Simulation summary

mBJ run on pyrophyllite dehydroxylate (Al2Si4O11), uniaxially strained by +0.75% along [010] finished: calculated min. direct gap = 6.844 eV
PBEsol run on rhombohedral Zn2AlBiO6 in R3 finished: formation energy = -1.63 eV per atom
HISS run on monoclinic LaLuNb2O8 in Cm finished: calculated energy gap = 5.08 eV
r2SCAN run on tetragonal Pb2In2O5 in P4/mmm (remark: without LO-TO splitting) finished: highest optical phonon frequency at Γ = 711 cm^-1
BEEF-vdW run on monoclinic ZrAg2In in P2/m finished: mean density of states in a window of roughly ±0.2 eV centred on E_F = 0.504 states/eV per atom, mean Fermi speed = 4.997 10⁵ m/s
LAK run on SrNiZn2 in R3m finished: calculated energy gap = 0.00 eV
PET-MAD-S 1.6 (machine-learned potential) run on tetragonal LuScIn2 in P4/mmm finished: cell volume per atom = 23.5 Å3/atom
HSE06 run on hcp silver, (11-20) plane strained biaxially by +1% finished: calculated energy gap = 0.00 eV [measured: unstrained Ag (Fm-3m): band gap = 0 eV (a metal, no gap)]
HSE06 run on hexagonal Ta4GaZnC2 in P-6m2 finished: mean density of states in a window of roughly ±0.2 eV centred on E_F = 0.304 states/eV per atom
GAM run on cubic HfPdAgAl in F-43m, at a pressure of 20 GPa finished: frequency of the lowest Γ-point optical mode (negative values denote imaginary frequencies) = 151.5 cm^-1
LAK run on trigonal Cu2HfP2 in P-3m1 finished: cell volume per atom = 15.7 Å3/atom
HSE06 run on orthorhombic LaZnGe in Imma finished: calculated energy gap = 0.00 eV
PBEsol run on Mo2ZnC in P-6m2 finished: calculated energy gap = 0.00 eV
AM05 run on monoclinic PdAg4Sn in C2/m finished: mean density of states in a window of roughly ±0.2 eV centred on E_F = 0.293 states/eV per atom
PBEsol run on Rb2Na2HgP2 in R-3m (remark: doubtful) finished: direction-averaged hole mass m_h (harmonic mean) = 1.380 m0
r2SCANh run on orthorhombic Al2S2Se in Imm2 finished: calculated energy gap = 2.23 eV